Computed values

(101) surface of α-cristobalite SiO2 with 4.9 Q³ silanols/nm², band of the O-H stretch of weakly hydrogen-bonded OH bonded to Si (3 modes per cell) at the reacting site after the step O-SiMe3* + Si2Cl6 → O-Si(SiCl3)Cl2* + SiMe3Cl (earlier: SiMe3(NMe2) binds at O-H and loses NMe2 as HNMe2; SiCl3 = trichlorosilyl), 1.6 nm² per periodic cell by PBEsol (remark: not checked against measurements; the product may have lower forms) => out-of-plane IR intensity per cell 120 km/mol
cubic Al2Pt (space group Fm-3m), interstitial O, secondary low-energy site, 3-fold Al coordination of O, distorted Pt sublattice, 1.15 Å off the nearest ideal Pt site by r2SCAN => ħω_min of the three O normal modes (frozen host) 33 meV, energy quantum of the second-highest of the three localised oxygen vibrations with the host held fixed 57 meV, highest vibrational mode energy ħω of O (host atoms fixed) 60 meV
Ga2O3 in the amorphous phase, H atom (neighbours Ga at 1.66 Å (which has 3 O), Ga at 1.75 Å (3 O); nearest O at 2.68 and 2.69 Å; H at 2.26 Å) at an O vacancy holding two H (charge 0; as two H on metals; the missing O was bonded to 3 Ga; nearest metals Ga at 1.8 Å, Ga at 1.9 Å, Ga at 2.0 Å, Ga at 2.8 Å and Ga at 3.2 Å) by r2SCAN (remark: such values missed their lab check, which had only other elements; a learned potential made the glass) => nuclear quadrupole coupling constant C_Q of ²H 0.078 MHz, asymmetry parameter η of the electric field gradient tensor 0.20
hexagonal GaN, Pt substitutional on Ga, charge +1, spin 1, about Cs symmetry, nucleus: Pt with 4 N at 1.99 to 2.11 Å, part of the defect and with the most spin by DD-PBE0 on HSE06 geometries (remark: the ground state is unsure) => N↑ − N↓ in the atom's Voronoi cell 0.895 electrons